Simulation summary

## Pd2CoTi3Ge3 (space group Amm2)
PET-OMat-S (machine-learned potential) results
bulk modulus: 150 GPa